crystal	symmetry	case	method	remark	result
Al	Fm3̄m, No. 225	N_i–N_i defect pair, supercell, N_sites = 108	r2SCAN	not checked against measurements; the interaction reaches far, so further shells and periodic images may matter	binding energy (of the most stable configuration found, positive if they attract) 0.367 eV
one Sn atom on free-standing monolayer 1H-TaS2 with O in place of one S of the upper face	-	-	r2SCAN+rVV10 on rev-vdW-DF2 geometries	this method missed its lab check; noisy, as this method makes the sheet falsely magnetic	binding energy (at its deepest site, against the free atom, positive if bound) 3.78 eV; energy relative to the free atom (at the transition state for passing through) 2.00 eV; energy relative to an adatom on the pristine sheet (at its deepest site) -0.24 eV; energy relative to an adatom on the pristine sheet (at the transition state for passing through) 5.54 eV
Rh	Fm3̄m, No. 225	pair of substitutional aluminum (replacing rhodium) and interstitial oxygen atoms, supercell, N_sites = 108	RPBE on rescaled r2SCAN geometries	not checked against measurements; the interaction reaches far, so further shells and periodic images may matter	binding energy (of the most stable configuration found, positive if they attract) 0.799 eV
one Mo atom on free-standing monolayer 1H-MoS2 with Nb in place of one Mo	-	-	RPBE on r2SCAN+rVV10 geometries	the same calculation in r2SCAN+rVV10 missed its lab check; a lower state that displaces an atom of the sheet isn't counted	binding energy (at its deepest site, against the free atom, positive if bound) 2.28 eV; energy relative to an adatom on the pristine sheet (at its deepest site) -1.46 eV
one Bi atom on free-standing pristine monolayer 1T-TiS2	-	-	HSE06+rVV10 on r2SCAN+rVV10 geometries	the same calculation in r2SCAN+rVV10 missed its lab check	binding energy (at its deepest site, against the free atom, positive if bound) 1.05 eV; energy relative to the free atom (at the transition state for passing through) 2.48 eV
isolated Nb atom on free-standing monolayer h-BN with a tetravacancy (one N and its 3 neighbours removed) whose 6 rim sites are occupied by O	-	-	r2SCAN+rVV10	this method missed its lab check	binding energy (at its deepest site, against the free atom, positive if bound) 0.86 eV; energy relative to bulk Nb (at its deepest site) 5.90 eV; energy relative to an adatom on the pristine sheet (at its deepest site) 0.07 eV
single Pb atom on freestanding 1H-WSe₂ monolayer with one Se vacancy in the top Se layer	-	-	RPBE on r2SCAN+rVV10 geometries	the same calculation in r2SCAN+rVV10 missed its lab check	binding energy (at its deepest site, against the free atom, positive if bound) 2.02 eV; energy relative to the free atom (at the transition state for passing through) 5.05 eV; energy relative to an adatom on the pristine sheet (at its deepest site) -1.60 eV; energy relative to an adatom on the pristine sheet (at the transition state for passing through) 5.47 eV
single Ti atom on unsupported 1H-phase MoS₂ monolayer with one substitutional O at an upper-face S site	-	-	RPBE on r2SCAN+rVV10 geometries	the same calculation in r2SCAN+rVV10 missed its lab check; a lower state that displaces an atom of the sheet isn't counted	binding energy (at its deepest site, against the free atom, positive if bound) 2.99 eV; energy relative to an adatom on the pristine sheet (at its deepest site) -0.90 eV
single Ti adatom on free-standing monolayer h-BN containing a B monovacancy with its 3 edge atoms substituted by O	-	-	HSE06+rVV10 on r2SCAN+rVV10 geometries	the same calculation in r2SCAN+rVV10 missed its lab check	binding energy (at its deepest site, against the free atom, positive if bound) 0.98 eV; energy relative to the free atom (at the transition state for passing through) 0.79 eV; energy relative to an adatom on the pristine sheet (at its deepest site) -0.28 eV; energy relative to an adatom on the pristine sheet (at the transition state for passing through) 1.49 eV
single Ga atom on bicrystalline freestanding monolayer h-BN, 21.8° tilt boundary, 5-7 ring structure with B-B bonds	-	-	rev-vdW-DF2 on r2SCAN+rVV10 geometries	the same calculation in r2SCAN+rVV10 missed its lab check	binding energy (at its deepest site, against the free atom, positive if bound) 1.02 eV; energy relative to the free atom (at the transition state for passing through) 3.74 eV; energy relative to an adatom on the pristine sheet (at its deepest site) -0.71 eV; energy relative to an adatom on the pristine sheet (at the transition state for passing through) 4.05 eV
one Au adatom on free-standing monolayer h-BN with a four-atom hole (one N and its three neighbours) whose 6 rim atoms each carry one H	-	-	r2SCAN+rVV10	this method missed its lab check	binding energy (at its deepest site, against the free atom, positive if bound) 0.68 eV; energy relative to the free atom (at the transition state for passing through) 0.49 eV; energy relative to bulk Au (at its deepest site) 3.14 eV; energy relative to bulk Au (at the transition state for passing through) 4.30 eV; energy relative to an adatom on the pristine sheet (at its deepest site) -0.13 eV; energy relative to an adatom on the pristine sheet (at the transition state for passing through) 1.03 eV
Cu	Fm3̄m, No. 225	C_i–C_i defect pair, 108-site cell, pair separation 4.38 Å, no common host neighbours, 6 Cu neighbours per C	r2SCAN	not checked against measurements; may not be converged with the k-mesh	binding energy (positive if they attract) 0.014 eV
single Ti atom on S-deficient freestanding monolayer 1H-WS₂, two neighbouring S atoms removed from the top surface	-	-	rev-vdW-DF2 on r2SCAN+rVV10 geometries	the same calculation in r2SCAN+rVV10 missed its lab check	binding energy (at its deepest site, against the free atom, positive if bound) 5.39 eV; energy relative to the free atom (at the transition state for passing through) -1.51 eV; energy relative to an adatom on the pristine sheet (at its deepest site) -3.23 eV; energy relative to an adatom on the pristine sheet (at the transition state for passing through) 0.66 eV
one Ta atom on free-standing monolayer 1H-MoTe2 with one Mo vacancy	-	-	RPBE on r2SCAN+rVV10 geometries	the same calculation in r2SCAN+rVV10 missed its lab check	binding energy (at its deepest site, against the free atom, positive if bound) 11.25 eV; energy relative to the free atom (at the transition state for passing through) -4.02 eV; energy relative to an adatom on the pristine sheet (at its deepest site) -9.58 eV; energy relative to an adatom on the pristine sheet (at the transition state for passing through) -2.35 eV
Mn atom adsorbed on free-standing defective graphene with a tetravacancy, one C and its first-neighbour shell being absent	-	-	rev-vdW-DF2 on r2SCAN+rVV10 geometries	the same calculation in r2SCAN+rVV10 missed its lab check	binding energy (at its deepest site, against the free atom, positive if bound) 3.23 eV; energy relative to an adatom on the pristine sheet (at its deepest site) -3.03 eV
V atom adsorbed on free-standing defective graphene with a tetravacancy, one C and its first-neighbour shell being absent	-	-	r2SCAN+rVV10	this method missed its lab check	binding energy (at its deepest site, against the free atom, positive if bound) 4.65 eV; energy relative to bulk V (at its deepest site) 0.26 eV; energy relative to an adatom on the pristine sheet (at its deepest site) -3.57 eV
one nickel atom on an unsupported 1T-HfS₂ monolayer with two sulfur vacancies, one on each side, at the closest possible distance	-	-	HSE06+rVV10 on r2SCAN+rVV10 geometries	the same calculation in r2SCAN+rVV10 missed its lab check	binding energy (at its deepest site, against the free atom, positive if bound) 4.37 eV; energy relative to the free atom (at the transition state for passing through) -2.85 eV; energy relative to an adatom on the pristine sheet (at its deepest site) -1.03 eV; energy relative to an adatom on the pristine sheet (at the transition state for passing through) 0.49 eV
one Nb atom on free-standing graphene with a Stone-Wales defect	-	-	r2SCAN+rVV10	this method missed its lab check	binding energy (at its deepest site, against the free atom, positive if bound) 3.17 eV; energy relative to the free atom (at the transition state for passing through) 0.48 eV; energy relative to bulk Nb (at its deepest site) 3.59 eV; energy relative to bulk Nb (at the transition state for passing through) 7.24 eV; energy relative to an adatom on the pristine sheet (at its deepest site) -1.93 eV; energy relative to an adatom on the pristine sheet (at the transition state for passing through) 1.72 eV
Cu adatom on freestanding pristine 1H-MoS₂ monolayer, biaxially stretched by 4%	-	-	HSE06+rVV10 on r2SCAN+rVV10 geometries	the same calculation in r2SCAN+rVV10 missed its lab check	binding energy (at its deepest site, against the free atom, positive if bound) 1.99 eV; energy relative to the free atom (at the transition state for passing through) 0.62 eV
single Fe atom on a pristine 2D GaSe sheet, one monolayer thick and freestanding	-	-	rev-vdW-DF2 on r2SCAN+rVV10 geometries	the same calculation in r2SCAN+rVV10 missed its lab check	binding energy (at its deepest site, against the free atom, positive if bound) 3.15 eV; energy relative to the free atom (at the transition state for passing through) -0.75 eV
single Sb atom on unsupported graphene with a six-carbon hole (one ring) functionalized with H, one per rim atom on all 6 rim atoms	-	-	r2SCAN+rVV10	this method missed its lab check	binding energy (at its deepest site, against the free atom, positive if bound) 0.24 eV; energy relative to the free atom (at the transition state for passing through) 1.33 eV; energy relative to bulk Sb (at its deepest site) 2.55 eV; energy relative to bulk Sb (at the transition state for passing through) 4.12 eV; energy relative to an adatom on the pristine sheet (at its deepest site) -0.08 eV; energy relative to an adatom on the pristine sheet (at the transition state for passing through) 1.49 eV
isolated Sn atom on defective free-standing ML 1T-SnS₂ (one V_S, upper S sublayer)	-	-	r2SCAN+rVV10	this method missed its lab check; a site away from the opening is lower	binding energy (at its deepest site, against the free atom, positive if bound) 3.43 eV; energy relative to bulk Sn (at its deepest site) -0.04 eV; energy relative to an adatom on the pristine sheet (at its deepest site) -1.08 eV
Cu single atom on pristine 2D hexagonal bilayer SiO₂, free-standing	-	-	r2SCAN+rVV10	this method missed its lab check	binding energy (at its deepest site, against the free atom, positive if bound) 0.51 eV; energy relative to the free atom (at the transition state for passing through) -0.10 eV; energy relative to bulk Cu (at its deepest site) 3.63 eV; energy relative to bulk Cu (at the transition state for passing through) 4.04 eV
single In atom on free-standing monolayer 1H-MoSe₂ with a single Mo vacancy	-	-	rev-vdW-DF2 on r2SCAN+rVV10 geometries	the same calculation in r2SCAN+rVV10 missed its lab check	binding energy (at its deepest site, against the free atom, positive if bound) 3.89 eV; energy relative to an adatom on the pristine sheet (at its deepest site) -2.83 eV